Computed values

We ran DFT-r2SCAN on Nb3CN (Fddd) and found that its crystal density is 7.92 g/cm^3, its energy relative to competing phases is 69 meV per atom, its cohesive energy is 7.18 eV per atom and its density of states at the Fermi level is 0.44 per eV per atom. We ran DFT-r2SCAN on Ga3AlO6 (Cm) and found that its crystal density is 5.42 g/cm^3, its energy relative to competing phases is 5 meV per atom and its cohesive energy is 5.30 eV per atom. When Ag2ZnI4 (I-4) is calculated with r²SCAN+rVV10, the crystal density is 5.45 g/cm^3, the energy relative to competing phases is 3 meV per atom and the cohesive energy is 2.41 eV per atom. We ran DFT-r2SCAN on Ti2CO (R-3m) and found that its crystal density is 5.14 g/cm^3, its energy relative to competing phases is -9 meV per atom, its cohesive energy is 6.91 eV per atom and its density of states at the Fermi level is 0.41 per eV per atom. When HfNbWO6(AsO4) (P2) is calculated with r²SCAN+rVV10, the crystal density is 6.22 g/cm^3, the energy relative to competing phases is 99 meV per atom and the cohesive energy is 6.29 eV per atom. We ran r²SCAN+U on MgV3O6 (P1) and found that its crystal density is 4.05 g/cm^3 and its energy relative to competing phases is 95 meV per atom. We ran r²SCAN+U on zircon-type praseodymium vanadate and found that its crystal density is 4.77 g/cm^3 and its energy relative to competing phases is -246 meV per atom. When PrVO4 (I41/amd) is measured, the density is 4820 kg/m³. When Li2PtSi (F-43m) is calculated with DFT-r2SCAN, the crystal density is 7.78 g/cm^3, the energy relative to competing phases is 15 meV per atom, the cohesive energy is 4.08 eV per atom and the density of states at the Fermi level is 0.32 per eV per atom. When Ti5Pt5AlGe2Si2 (I-4m2) is calculated with DFT-r2SCAN, the crystal density is 9.22 g/cm^3, the energy relative to competing phases is 31 meV per atom, the cohesive energy is 5.81 eV per atom and the density of states at the Fermi level is 0.45 per eV per atom. When AgCuHgSiTe4 (I-4) is calculated with DFT-r2SCAN, the crystal density is 6.35 g/cm^3, the energy relative to competing phases is -1 meV per atom and the cohesive energy is 2.77 eV per atom. We ran r²SCAN+U on double perovskite Ba2ZnMoO6 and found that its crystal density is 6.62 g/cm^3 and its energy relative to competing phases is -7 meV per atom. We ran DFT-r2SCAN on trimagnesium dinitride (R3m) and found that its crystal density is 2.67 g/cm^3, its energy relative to competing phases is 101 meV per atom and its cohesive energy is 3.76 eV per atom. When Mg3N2 (Ia-3) is measured, the cohesive energy is 442.96 kcal/mol (enthalpy of atomisation at 298.15 K). When Mg3N2 (body-centred cubic, Ia-3) is measured, the density is 2.71 g/cm³.